We ran PET-MAD-S 1.6 (machine-learned potential) on the (0001) surface plane of C40 tantalum disilicide (P6222) (t_film = 8.8 Å) and found that its surface energy is 2.26 J/m2.